Simulation summary

Task: estimate the r²SCAN result for the (110) Cd3S2Se surface in Cmc2_1, no. 36 (film thickness 12.6 Å).
Answer: surface energy 0.38 J/m2

Task: estimate the r²SCAN result for the (010) Ge2SeSnTe2 surface in Cm, no. 8 (film thickness 4.2 Å) (remark: doubtful: it includes the strain energy of another functional's geometry).
Answer: surface energy 0.17 J/m2

Task: estimate the LAK result for the (100) surface of Y2Si3N4O3 in P-421m (3.8 Å film) (remark: doubtful: it includes the strain energy of another functional's geometry).
Answer: surface energy 1.98 J/m2

Task: estimate the WC result for the (100) t-HfO2 surface (film thickness 3.6 Å) (remark: doubtful: it includes the strain energy of another functional's geometry).
Answer: surface energy 1.12 J/m2

Q: What does GGA-PBE give for the (10-10) GeN2Zn surface in R-3m, no. 166 (film thickness 3.5 Å)?
A: The surface energy is 1.28 J/m2.

Task: estimate the GGA-PBEsol result for the (001) B33 NiZr surface in Cmcm, no. 63 (film thickness 10.2 Å) (remark: doubtful: it includes the strain energy of another functional's geometry).
Answer: surface energy 2.35 J/m2

Task: estimate the DFT-LDA result for the (11-20) CuPt-type AsGa2Sb surface (film thickness 8.5 Å) (remark: doubtful: it includes the strain energy of another functional's geometry).
Answer: surface energy 0.66 J/m2

Task: estimate the r²SCAN result for the (11-20) AlCuTe2 surface in R-3m, no. 166 (film thickness 5.9 Å) (remark: doubtful: it includes the strain energy of another functional's geometry).
Answer: surface energy 0.56 J/m2

Task: estimate the SevenNet-0 (machine-learned potential) result for the (001) NaSb surface in P2_1/c, no. 14 (film thickness 11.0 Å).
Answer: surface energy 0.14 J/m2

Task: estimate the r²SCAN result for the (001) pyrite-type As2Pd surface (film thickness 12.0 Å).
Answer: surface energy 0.87 J/m2

Q: What does MACE-MPA-0+D3(BJ) (machine-learned potential) give for the (001) BaCO3 surface in Pnma, no. 62 (film thickness 8.9 Å)?
A: The surface energy is 0.74 J/m2.

Task: estimate the DFT-LDA result for the (111) Be3Mn surface in Pm-3m, no. 221 (film thickness 5.6 Å) (remark: doubtful: it includes the strain energy of another functional's geometry).
Answer: surface energy 2.86 J/m2

Q: What does r²SCAN give for the (11-20) N2TaW surface in P-6m2, no. 187 (film thickness 7.2 Å)?
A: The surface energy is 2.34 J/m2.

Task: estimate the r2SCAN+rVV10 result for the (001) alpha-cristobalite O2Si surface (film thickness 8.5 Å) (remark: doubtful: it includes the strain energy of another functional's geometry).
Answer: surface energy 2.35 J/m2
Experiment gives O2Si (amorphous) a mean surface energy of 0.27 J/m² (surface enthalpy).

Q: What does PBE+D3 give for the (10-10) surface of KAgBr2 in P-3m1 (11.0 Å film) (remark: doubtful: it includes the strain energy of another functional's geometry)?
A: The surface energy is 0.25 J/m2.

Task: estimate the GGA-PBE result for the (10-11) O2Ti surface in P6_222, no. 180 (film thickness 3.9 Å) (remark: doubtful: it includes the strain energy of another functional's geometry).
Answer: surface energy 0.53 J/m2
When O2Ti (rutile, P42/mnm) is measured, the mean surface energy is 2.2 J/m² (calorimetry).

Task: estimate the GGA-PBE result for the (110) surface of Ti3NbN4 in P4/mmm (8.6 Å film).
Answer: surface energy 1.18 J/m2

Task: estimate the AM05 result for the (001) surface of W2C in Pbcn (10.4 Å film) (remark: doubtful: it includes the strain energy of another functional's geometry).
Answer: surface energy 3.92 J/m2

Q: What does GGA-PBE give for the (001) facet of testibiopalladite (PdSbTe) (film thickness 10.0 Å)?
A: The surface energy is 0.38 J/m2.

Task: estimate the revPBE result for the (001) fcc Sr surface (film thickness 15.0 Å) (remark: doubtful: it includes the strain energy of another functional's geometry).
Answer: surface energy 0.31 J/m2

Q: What does r²SCAN give for the (111) vacancy-ordered double perovskite Cs2I6Te surface (film thickness 6.7 Å)?
A: The surface energy is 0.07 J/m2.

Task: estimate the GGA-PBE result for the (110) HgSr surface in Pm-3m, no. 221 (film thickness 8.5 Å).
Answer: surface energy 0.51 J/m2

Task: estimate the MACE-MPA-0 (machine-learned potential) result for the (110) Te8WZr surface in P422, no. 89 (film thickness 13.7 Å).
Answer: surface energy 0.13 J/m2

Q: What does GGA-PBE give for the (110) surface of fluorite-type PtAl2 in Fm-3m (10.4 Å film) (remark: doubtful: it includes the strain energy of another functional's geometry)?
A: The surface energy is 1.35 J/m2.

Q: What does GGA-PBE give for the (11-20) 2H-AlCuO2 surface in P6_3/mmc, no. 194 (film thickness 7.2 Å)?
A: The surface energy is 1.28 J/m2.

Task: estimate the GGA-PBEsol result for the (001) B20 RhSi surface in P2_13, no. 198 (film thickness 9.4 Å) (remark: doubtful: it includes the strain energy of another functional's geometry).
Answer: surface energy 1.65 J/m2

Q: What does PBE+D4 give for the (0001) AlGaO3 surface in R-3, no. 148 (film thickness 13.4 Å) (remark: doubtful: it includes the strain energy of another functional's geometry)?
A: The surface energy is 1.37 J/m2.

Task: estimate the BLYP result for the (110) zinc-blende InSb surface in F-43m, no. 216 (film thickness 9.4 Å) (remark: doubtful: it includes the strain energy of another functional's geometry).
Answer: surface energy 0.24 J/m2

Task: estimate the PET-OMAD-S (machine-learned potential) result for the (110) surface of rock-salt SnSe in Fm-3m (18.9 Å film).
Answer: surface energy 0.40 J/m2

Q: What does CHGNet 0.3.0 (machine-learned potential) give for the (11-20) AsGaInSb surface in P3m1, no. 156 (film thickness 8.7 Å)?
A: The surface energy is 0.16 J/m2.

Q: What does PBE+D3(BJ) give for the (001) FeB-type LaSi surface (film thickness 5.9 Å) (remark: doubtful: it includes the strain energy of another functional's geometry)?
A: The surface energy is 1.32 J/m2.

Task: estimate the PW91 result for the (010) Cu2KO4Rb surface in Amm2, no. 38 (film thickness 9.4 Å) (remark: doubtful: it includes the strain energy of another functional's geometry).
Answer: surface energy 0.29 J/m2